formula & symmetry & system & method & remark & surface energy [J/m²] \\
\hline
AuIn4Pd (101) surface & No. 123 & 11.1 Å film & r2SCAN & - & 0.78 \\
GdO3V (001) surface & No. 62 & 5.3 Å film & PBEsol & not the ground state & 1.42 \\
Cd3Hg2SeTe4 & R3m & (11-20) surface, 4.5 Å film & HSE06 & - & 0.15 \\
MgO4Ru (001) surface & No. 13 & 7.6 Å film & r2SCAN & - & 1.15 \\
C6Ti5Zr (010) surface & No. 12 & 9.3 Å film & r2SCAN & - & 3.81 \\
LaNbOP (100) surface & No. 129 & 6.0 Å film & MS0 & doubtful: it includes the strain energy of another functional's geometry & 1.51 \\
HfNb2Si2 & P4/mbm & (100) surface, 6.8 Å film & r2SCAN+SOC & - & 2.76 \\
Co2Pd3Ni4 & C2/m & (110) surface, 10.2 Å film & HSE12 & doubtful: it includes the strain energy of another functional's geometry & 1.32 \\
AlGa2Sr2 (010) surface & No. 12 & 9.2 Å film & r2SCAN & - & 0.83 \\
Co2Ge3RhSc3 (010) surface & No. 38 & 5.5 Å film & HISS & doubtful: it includes the strain energy of another functional's geometry & 1.33 \\
AuBaS3Sc (010) surface & No. 11 & 9.8 Å film & r2SCAN & - & 0.47 \\
Mn6PdRh5 (010) surface & No. 65 & 19.1 Å film & r2SCAN & - & 2.01 \\